interstitial carbon near the 4H-SiC(1-100)/SiO<sub>2</sub> interface, interface 2, 0.6 Å into a-SiO<sub>2</sub>, bonds to 1 C + 1 O (q = +2) and to 1 C + 2 Si (q = -2)
functional: hybrid DFT (HSE06)
remark: one site in one model
net spin moment of the cell at charge -2: 0.00 Bohr magnetons
minimum bond length at the C atom (C–C bond), charge state -2: 1.360 Å
Q(C) from IAO analysis, charge state -2: -0.52 e